DFT results

4H-CSi, Sc_Si–Cᵢ complex, 4H polytype, charge 0, spin 1/2, on the quasi-cubic site of Si, about Cs symmetry, nucleus: Si with 4 C at 1.75 to 1.86 Å, 2.82 Å from the atom with the most spin by DD-PBE0 on HSE06 geometries (remark: the isotropic part lacks core polarization) -> Fermi-contact hyperfine coupling a for silicon-29 -80.4 MHz, anisotropic ²⁹Si hyperfine constant b (A∥ = a + 2b) -12.4 MHz
rutile SnO2 (P42/mnm), Mn on Sn's site, charge -1, spin 2, about C2h symmetry, nucleus: O with 1 Mn at 1.95 Å and 2 Sn at 2.07 to 2.08 Å, 1.95 Å from the atom with the most spin, mean of 2 alike by r²SCAN on HSE06 geometries (remark: in a test radical the isotropic part was over 25% off the all-electron value) -> ¹⁷O Fermi contact term 0.93 MHz, A_dip(¹⁷O) (A∥ = A_iso + 2A_dip) 1.96 MHz